First-principles data

At the r2SCAN+rVV10 level, a gain peak (mostly the Si-H stretch of SiH bonded to Ge and two Si) in the infrared difference spectrum (after less before, reacting groups only, field normal to the surface, 20 cm-1 line width) of the step SiH2Cl* → SiH* + HCl(g) (at two bonded surface atoms (Ge-SiH2Cl and Ge-H)) on otherwise H-covered Si(110) (1.3 nm² cell) (remark: not checked against measurements; this method's intensities are noisy on Si and Ge, and weak ones by twofold or more; the product may have lower forms) shows an increase in IIR per cell, reported as one line of the same peak amplitude of 4.9 km/mol.
At the r2SCAN+rVV10 level, a gain peak (mostly the O-H stretch of hydrogen-bonded OH bonded to Si; the lower in wavenumber of 2 such) in the infrared difference spectrum (after less before, reacting groups only, field normal to the surface, 20 cm-1 line width) of the step O-SiHCl2* + H2O → O-SiHCl(OH)* + HCl (earlier: SiHCl3 binds at O-H and loses Cl as HCl) on amorphous SiO2 with 4.1 OH per nm² (1.5 nm² cell) (remark: not checked against measurements; one small patch, and a learned potential made the glass; the product may have lower forms) shows an increase in IIR per cell, reported as one line of the same peak amplitude of 5.5 km/mol.